Simulation summary

We ran r2SCAN on a neutral Ag antisite on the Ce site in CeAgAs2 (P4/nmm) (32-atom cell, from the pure elements) (remark: doubtful: it includes the strain energy of another functional's geometry) and found that its defect formation enthalpy ΔHf is 4.58 eV.